PBEsol run on Sc7TaAg4Zn4 [I4/mmm], close pair finished: density of states within about 0.4 eV of the Fermi level = 0.898 states/eV per atom, interaction energy of the pair (negative for attraction) = -0.322 eV
LDA run on Mo4W3Nb4, (110) film, about 9 Å thick (on the ordered crystal's own axes) finished: density of states within about 0.2 eV of the Fermi level = 0.778 states/eV per atom
PET-OMAD-S (machine-learned potential) run on InSbTe4 [C2/m], (010) surface, 8.6 Å film finished: surface energy = 0.33 J/m2
HISS run on Sn3Ge2S5Se5 [Cm], sheet, 1 layer finished: calculated smallest direct gap = 1.448 eV
r2SCAN+SOC run on HfCu2Si2 [I4/mmm], (100) surface, 5.5 Å film finished: surface energy = 1.84 J/m2
r2SCAN run on Mn (manganese) [Pm-3n], (111) surface, 4.1 Å film finished: density of states within about 0.2 eV of the Fermi level = 0.623 states/eV per atom, spin polarisation near the Fermi level = -46.87 %, largest spin moment on one atom = 4.236 μB
BEEF-vdW run on W6NbTa [Imm2] (remark: doubtful: it includes the strain energy of another functional's geometry) finished: formation energy = -0.07 eV/atom
PBEsol run on RhPtNiGa [F-43m], (110) surface, 4.2 Å film finished: surface energy = 1.87 J/m2
rev-vdW-DF2 run on PtRhGe [F-43m], neutral Pt monovacancy, 24-atom cell finished: density of states within about 0.4 eV of the Fermi level = 0.413 states/eV per atom
LDA run on Pb8Se3Te5 [Pmm2], neutral Te vacancy (site 1 of 3), 32-atom cell, from the pure elements (remark: doubtful: it includes the strain energy of another functional's geometry) finished: formation energy = 2.29 eV
r2SCAN run on InNiBi [F-43m], (110) surface, 6.7 Å film finished: density of states within about 0.2 eV of the Fermi level = 0.620 states/eV per atom
PBEsol run on Ru3Cu2O8 [C2/m], (100) surface, 4.7 Å film finished: work function = 5.22 eV
HSEsol run on Al12Mn [Im-3], substitutional Pd impurity at the Al site, 1 in 24 finished: density of states within about 0.4 eV of the Fermi level = 0.286 states/eV per atom
r2SCAN+rVV10 run on Ni5Ti5Ge6 [Pm], neutral Ge-on-Ni antisite (site 2 of 4), 32-atom cell, from the pure elements (remark: doubtful: it includes the strain energy of another functional's geometry) finished: formation energy = 0.24 eV
r2SCAN run on Y4P3Se [I4/mmm], substitutional Bi impurity at the Y site (next to 5 P and 1 Se), 1 in 16 finished: density of states within about 0.4 eV of the Fermi level = 0.212 states/eV per atom
mTASK run on FeBiLa2O6 [R3] finished: largest spin moment on one atom = 4.274 μB